{"formula": "wurtzite AlN", "sg": "#186", "case": "V_Al, charge -2, spin 1/2, about Cs symmetry, nucleus: Al with 4 N at 1.87 to 1.90 Å, 1.87 Å from the atom with the most spin, mean of 2 alike", "xc": "r²SCAN on HSE06 geometries", "²⁷Al quadrupolar coupling constant [MHz]": 3.69, "Voronoi spin population of the atom [electrons]": -0.002}